{"compound": "amorphous HfSiO4–WZr interface", "method": "r²SCAN with HSE06 band edges", "remark": "a learned potential made the glass; doubtful", "p-type barrier height [eV]": 4.87}
{"compound": "GaN covered by amorphous Al0.5Ti0.5O1.27N0.32", "method": "r²SCAN with hybrid band edges", "remark": "a learned potential made the glass", "Ev(GaN) - Ev(Al0.5Ti0.5O1.27N0.32) [eV]": 0.341}
{"compound": "Ir3Sr on amorphous HfO2", "method": "r²SCAN with HSE06 band edges", "remark": "a learned potential made the glass; doubtful", "p-type barrier height [eV]": 4.28}
{"compound": "GaN covered by amorphous SiN0.52O1.22", "method": "r²SCAN with hybrid band edges", "remark": "a learned potential made the glass", "Ev(GaN) - Ev(Si1O1.22N0.52) [eV]": 0.194}
{"compound": "amorphous Al0.6B0.4O1.5 on GaN", "method": "r²SCAN with hybrid band edges", "remark": "a learned potential made the glass", "Ev(GaN) - Ev(Al0.6B0.4O1.5) [eV]": 1.74}
{"compound": "Ta(110) contact to single-layer PbI2", "method": "r²SCAN+rVV10 with HSE06 band edges", "remark": "the sheet didn't stay whole; this method failed a lab check: a barrier's change between two contacts, against spectra", "p-type barrier height [eV]": 1.63}
{"compound": "GaN covered by amorphous Sr0.6P0.4O1.6", "method": "r²SCAN with hybrid band edges", "remark": "a learned potential made the glass", "Ev(GaN) - Ev(Sr0.6P0.4O1.6) [eV]": 1.36}
{"compound": "amorphous ZrO2–Hf3Pd interface", "method": "r²SCAN with HSE06 band edges", "remark": "a learned potential made the glass; doubtful", "p-type barrier height [eV]": 4.19}
{"compound": "GaN covered by amorphous Si0.3Ge0.7O2", "method": "r²SCAN with hybrid band edges", "remark": "a learned potential made the glass", "Ev(GaN) - Ev(Ge0.7Si0.3O2) [eV]": 2.67}
{"compound": "amorphous ZrO2–Ba3Zr interface", "method": "r²SCAN with HSE06 band edges", "remark": "a learned potential made the glass; doubtful", "p-type barrier height [eV]": 4.38}
{"compound": "Ni3Zr on amorphous HfO2", "method": "r²SCAN with HSE06 band edges", "remark": "a learned potential made the glass; doubtful", "p-type barrier height [eV]": 3.94}
{"compound": "amorphous Al2O3–NbRu interface", "method": "r²SCAN with HSE06 band edges", "remark": "a learned potential made the glass; doubtful", "p-type barrier height [eV]": 4.28}
{"compound": "MoY on amorphous Al2O3", "method": "r²SCAN with HSE06 band edges", "remark": "a learned potential made the glass; doubtful", "p-type barrier height [eV]": 4.92}
{"compound": "amorphous ZrO2–W3Ni interface", "method": "r²SCAN with HSE06 band edges", "remark": "a learned potential made the glass; doubtful", "p-type barrier height [eV]": 3.79}
{"compound": "4H-SiC covered by amorphous TiO2", "method": "r²SCAN with hybrid band edges", "remark": "a learned potential made the glass", "Ev(4H-SiC) - Ev(TiO2) [eV]": 1.80}
{"compound": "amorphous HfO2–CoNi interface", "method": "r²SCAN with HSE06 band edges", "remark": "a learned potential made the glass; doubtful", "p-type barrier height [eV]": 3.53}
{"compound": "P4/mmm TiAl(101) on R3m Sb2TeSe2(0001)", "method": "r²SCAN+rVV10 with HSE06 band edges", "remark": "this method failed a lab check: a barrier's change between two metals on one substrate", "p-type barrier height [eV]": 0.828}
{"compound": "amorphous ZrO2–Hf3Mg interface", "method": "r²SCAN with HSE06 band edges", "remark": "a learned potential made the glass; doubtful", "p-type barrier height [eV]": 4.28}
{"compound": "cubic CsPbCl3(100) covered by cubic RuAl(100), fit 3", "method": "r²SCAN+rVV10 with HSE06 band edges", "remark": "this method failed a lab check: a barrier's change between two metals on one substrate", "p-type barrier height [eV]": 0.678}
{"compound": "amorphous Al2O3–Fe3Bi interface", "method": "r²SCAN with HSE06 band edges", "remark": "a learned potential made the glass; doubtful", "p-type barrier height [eV]": 3.95}
{"compound": "Pm-3m YMg(110) on Pnma CsPbBr3(010), fit 2", "method": "r²SCAN+rVV10 with HSE06 band edges", "remark": "this method failed a lab check: a barrier's change between two metals on one substrate", "p-type barrier height [eV]": 0.967}
{"compound": "Ag3Hf on amorphous ZrO2", "method": "r²SCAN with HSE06 band edges", "remark": "a learned potential made the glass; doubtful", "p-type barrier height [eV]": 4.12}
{"compound": "orthorhombic BiF3(101) covered by bcc W(110)", "method": "r²SCAN+rVV10 with HSE06 band edges", "remark": "this method failed a lab check: a barrier's change between two metals on one substrate", "p-type barrier height [eV]": 4.09}
{"compound": "amorphous ZrO2–CoRu interface", "method": "r²SCAN with HSE06 band edges", "remark": "a learned potential made the glass; doubtful", "p-type barrier height [eV]": 3.39}
{"compound": "cubic PbS(100) covered by fcc Pb(111)", "method": "r²SCAN+rVV10 with HSE06 band edges", "remark": "this method failed a lab check: a barrier's change between two metals on one substrate", "p-type barrier height [eV]": 0.820}
{"compound": "amorphous HfO2–Mo3Ru interface", "method": "r²SCAN with HSE06 band edges", "remark": "a learned potential made the glass; doubtful", "p-type barrier height [eV]": 3.98}
{"compound": "amorphous HfO2–Pd3Hf interface", "method": "r²SCAN with HSE06 band edges", "remark": "a learned potential made the glass; doubtful", "p-type barrier height [eV]": 3.73}
{"compound": "amorphous La0.7P0.3O1.8 on 4H-SiC", "method": "r²SCAN with hybrid band edges", "remark": "a learned potential made the glass", "Ev(4H-SiC) - Ev(La0.7P0.3O1.8) [eV]": 1.59}
{"compound": "GaN covered by amorphous Ta0.9La0.1O2.4", "method": "r²SCAN with hybrid band edges", "remark": "a learned potential made the glass", "Ev(GaN) - Ev(Ta0.9La0.1O2.4) [eV]": 1.13}
{"compound": "GaN covered by amorphous Hf0.8Ba0.2O1.8", "method": "r²SCAN with hybrid band edges", "remark": "a learned potential made the glass", "Ev(GaN) - Ev(Hf0.8Ba0.2O1.8) [eV]": 1.06}
{"compound": "amorphous HfO2–Sr3Mn interface", "method": "r²SCAN with HSE06 band edges", "remark": "a learned potential made the glass; doubtful", "p-type barrier height [eV]": 4.60}
{"compound": "Hf3Y on amorphous HfO2", "method": "r²SCAN with HSE06 band edges", "remark": "a learned potential made the glass; doubtful", "p-type barrier height [eV]": 4.53}